Formula	Symmetry	Method	Result
C₇H₅F₂NO	P2₁/c	r²SCAN+rVV10	mean Bader charge (C) 0.38 e; mean Bader charge (H) 0.26 e; mean Bader charge (O) -1.25 e; mean Bader charge (N) -1.32 e; mean Bader charge (F) -0.69 e
C₁₂H₁₄FeN₄O₆	P-1	r²SCAN+rVV10	net moment 0.00 μB/atom
PaNiHgSe₃	P-1	r²SCAN+rVV10	electrons per atom (filled shells, Hg 5d) 10; band centre from the valence band top (filled shells, Hg 5d) -5.18 eV; electrons per atom (filled shells, Ni 3d) 8.7; band centre from the valence band top (filled shells, Ni 3d) -1.89 eV; electrons per atom (filled shells, Pa 6d) 2.9; electrons per atom (filled shells, Pa 5f) 1.6
C₅H₅CuIN₃O₂	P2₁/c	r²SCAN+rVV10	nearest neighbours (N–H) 1.01 Å; nearest neighbours (C–H) 1.08 Å; nearest neighbours (O–N) 1.23 Å; nearest neighbours (C–N) 1.33 Å; nearest neighbours (C–C) 1.36 Å; nearest neighbours (Cu–N) 2.04 Å
Au2SbSe	Cm	r2SCAN	electrons per atom (filled shells, Au 5d) 9.6; band centre from the Fermi level (filled shells, Au 5d) -4.08 eV; electrons per atom (filled shells, Sb 5s) 1.9; band centre from the Fermi level (filled shells, Sb 5s) -8.80 eV; electrons per atom (filled shells, Sb 5p) 3.1; band centre from the Fermi level (filled shells, Sb 5p) -3.10 eV
GaOCl	Pmmn	r²SCAN + SOC	valence spin splitting 0.00 meV; valence spin splitting coefficient α 0.00 eV Å; conduction spin splitting 0.00 meV; conduction spin splitting coefficient α 0.00 eV Å
RuCr₃N	Pm-3m	r2SCAN	mean spins with what they induce (Cr) 2.42 μB
C₂₈H₂₈N₄O₂S₂	P-1	r²SCAN+rVV10	shear modulus 4.2 GPa; Young's modulus 11.4 GPa; Poisson ratio 0.35; density 1.40 g/cm³; hydrostatic bulk modulus 11.1 GPa; universal anisotropy index 5.7
ZnNpF₆·3H₂O	C2/c	r²SCAN+U	calculated least direct gap 2.35 eV; calculated band gap with spin-orbit coupling 2.29 eV
ordered Ba₀.₂₅Ca₀.₇₅	Fm-3m	r2SCAN	mean Bader charge (Ba) 0.57 e; mean Bader charge (Ca) -0.19 e
C₁₀H₂₈Cl₂N₂O₂S₂	P-1	r²SCAN+rVV10 shifted to the HSE06 gap	refractive index at long wavelengths 1.63; electronic permittivity 2.67; refractive index at 589 nm 1.65; birefringence at long wavelengths 0.066; birefringence at 589 nm 0.069; Abbe number 55
Cd₃AsIBr₂	Pm	r²SCAN+rVV10	electron mass (along b) 0.15 m_e; electron mass (at 4° from c) 0.18 m_e; electron mass (at 4° from the normal to the bc plane) 0.21 m_e